Task: estimate the DFT (r2SCAN) result for Sm₂Mn₂Fe₁₅ intermetallic [#166].
Answer: volume per atom 14.2 Å^3/atom

Q: What does r²SCAN+rVV10 give for the bismuth indium selenide BiInSe [#62]?
A: The magnetization M is 0.00 μB/atom.